At the r2SCAN level, the scandium iron phosphide ScFe₄P₂ (P4₂/mnm, No. 136) (spin-restricted) shows an energy of formation of -0.43 eV per atom. According to r2SCAN, Mn₅GeSb₂ (P2₁/m, No. 11) has an energy of formation of -0.06 eV per atom. At the r2SCAN level, NbSn₁₂ intermetallic (Cmmm, No. 65) shows an energy of formation of 0.10 eV per atom. At the r2SCAN level, IrSiS (P2₁/c, No. 14) shows an energy of formation of -0.64 eV per atom. According to r2SCAN, Ba2InSbO6 (Fm-3m) (no spin) has an energy of formation of -2.41 eV per atom. At the r2SCAN level, the lithium germanide LiGe (I4₁/a, No. 88) shows an energy of formation of -0.31 eV per atom. At the r2SCAN+U level, CoAs2O4 (P21) shows an energy of formation of -1.35 eV per atom. At the r2SCAN level, sodium manganese(III) oxide (I4₁/amd, No. 141) shows an energy of formation of -2.04 eV per atom.